Calculated properties

| crystal | space group | case | method | remark | specific surface energy [J/m²] |
|---|---|---|---|---|---|
| BaHg | Pm-3m, no. 221 | (110) face, 17.3 Å film | DFT (LDA) | doubtful: it includes the strain energy of another functional's geometry | 0.55 |
| AlAs2Ga2Sb | I-4m2, no. 119 | (100) face, 8.4 Å film | PBE+D3(BJ) | doubtful: it includes the strain energy of another functional's geometry | 0.76 |
| FeB-type TiSi | Pnma | (100) surface, 13.1 Å film | PET-OMat-S (machine-learned potential) | - | 2.27 |
| trigonal Te | - | (0001) face, 8.0 Å film | DFT (PBEsol) | doubtful: it includes the strain energy of another functional's geometry | 0.61 |
| Cu3Ni | R-3m, no. 166 | (11-20) face, 7.5 Å film | MEAM (force field) | - | 1.52 |
| SrAlSi | P-6m2 | (11-20) surface, 6.4 Å film | MACE-MPA-0 (machine-learned potential) | - | 0.91 |
| In2CS | P3m1 | (11-20) surface, 5.7 Å film | DFT (LDA) | doubtful: it includes the strain energy of another functional's geometry | 1.05 |
| Cu2GeSe3 | Cc | (010) surface, 6.0 Å film | PET-MAD-S 1.6 (machine-learned potential) | - | 0.37 |
| Cl2LiNaO8 | Amm2, no. 38 | (010) face, 6.8 Å film | PET-OMat-S (machine-learned potential) | - | 0.10 |
| Br4CaSr | R-3m, no. 166 | (11-20) face, 10.4 Å film | DFT (PBE) | - | 0.16 |
| CuNi | P-6m2, no. 187 | (11-20) face, 6.2 Å film | EAM (force field) | - | 2.76 |
| Hf3Sb2S3 | P-62m | (10-10) surface, 6.2 Å film | vdW-DF-cx | doubtful: it includes the strain energy of another functional's geometry | 1.58 |
| HfO4Zr | Pmmn, no. 59 | (010) face, 5.4 Å film | SevenNet-l3i5 (machine-learned potential) | - | 1.61 |
| AuHf2 | I4/mmm, no. 139 | (001) face, 5.8 Å film | SevenNet-l3i5 (machine-learned potential) | - | 1.93 |
| CdS2Zn | P3m1, no. 156 | (11-20) face, 5.9 Å film | PBE+D4 | doubtful: it includes the strain energy of another functional's geometry | 0.54 |
| Co2FeNi3 | P4mm, no. 99 | (110) face, 6.9 Å film | AM05 | doubtful: it includes the strain energy of another functional's geometry | 3.01 |